DFT results

According to r2SCAN + harmonic transition-state theory, fluorine interstitial migration in diniobium nitride (space group P-31m, trigonal) (in the slowest direction, along [001]) (remark: not checked against measurements; the barrier for three-dimensional diffusion is at rougher settings; one hop wasn't confirmed by a DFT saddle, so a barrier may be higher) has a log10 of the diffusion coefficient in m²/s at 100 °C of -24.2, a log10 of the diffusion coefficient in m²/s at 400 °C of -16.3, a log10 of the diffusion coefficient in m²/s at 800 °C of -12.7, a diffusion activation energy Q (from the slope of the Arrhenius plot at 400 °C) of 1.31 eV and a log₁₀[D₀/(m² s⁻¹)] at 400 °C of -6.5.

According to r2SCAN+rVV10, rock-salt BaO with 1 Mg for Ba in 16 formula units (stress-free, space group R3m, pseudocubic axes a ≤ b ≤ c) (remark: not checked against measurements) has a cell parameter a of 5.491 Å, a unit-cell edge length b of 5.491 Å, a c of 5.491 Å, a cell volume per formula unit of 41.39 Å³ and a maximum lattice angle deviation from 90° of 0.3 degrees.

At the B3LYP-D4/C-PCM level, the third intermediate in the aqueous cleavage of the Si-N bond of SiF3-N(SiH3)2 (a cluster model of silicon nitride) by acetic acid (3 further explicit waters, etchant at 1 mol/L, associative path; at this point: adduct) shows an interatomic distance r(Si-N) for the bond to the departing group of 1.975 Å, a Si–O bond distance (new bond) of 1.637 Å and an angle of the new bond relative to the bond to the leaving group of 89 degrees.

At the HSE06 ΔSCF level, an O atom (bonded to 3 Ga at 1.88 to 1.97 Å; 4.8 Å from the defect's centre; 1.4 Å into the β-Ga2O3 from the interface) at an O vacancy (charge 0; 6.0 Å into the β-Ga2O3 from the interface) in a stack of amorphous Al₂O₃ on (-201) β-Ga₂O₃ (remark: atoms' shifts narrowly missed their lab check; one small model of the interface; the glass has partly ordered) shows a ΔBE of the O 1s level relative to the mean β-Ga₂O₃ line without the defect of -0.51 eV.

According to HSE06 on r2SCAN geometries, an O atom (bonded to 3 In and 1 Zn; 3.56 Å from the defect) at two interstitial H from a split H2 (charge 0; as one H on metal and a hydroxyl; the metals nearest to either H are In at 1.8 Å, Zn at 2.3 Å, Zn at 2.4 Å, In at 2.8 Å and In at 2.8 Å) in amorphous In-Zn-O with In:Zn = 5:1 (remark: such values missed their lab check; a learned potential made the glass) has a ¹⁷O quadrupole coupling C_Q (eQV_zz/h) of 1.40 MHz.

According to LAK on r2SCAN geometries, an O atom (bonded to 4 In; 3.75 Å from the defect) at interstitial H (charge -1; as a hydroxyl; nearest metals Ga at 2.5 Å, In at 2.7 Å, In at 2.9 Å, In at 2.9 Å and In at 2.9 Å) in In-Ga-Zn oxide (amorphous, 10:1:1 metal atomic ratio) (remark: such values missed their lab check; a learned potential made the glass; metals trap two of the electrons, and in HSE06 such forms are almost never as stable as charge +1) has a ¹⁷O quadrupole coupling C_Q (eQV_zz/h) of 1.93 MHz.

At the r²SCAN level, an oxygen vacancy defect complexed with a carbon-for-oxygen substitution in monoclinic gallium oxide (on the O site with 3 Ga neighbours at a mean 1.91 Å and the O site with 4 Ga neighbours at a mean 2.01 Å, net spin 1 μB at charge -1 and 0 μB at charge -2, in a metastable form at charge -2) (remark: one charge is never the lowest (negative U); such barriers missed their lab check, and real ones can be far lower) shows a classical barrier to electron trapping by the defect in charge state -1, from configuration-coordinate curves of 0.23 eV and a Marcus-theory energy barrier to electron capture, initial charge -1 of 0.22 eV.

At the GGA-PBEsol level, Ge diffusion in bulk fcc Ir (remark: the same calculation in r2SCAN missed its lab check) shows a Q (formation + migration) of 3.87 eV.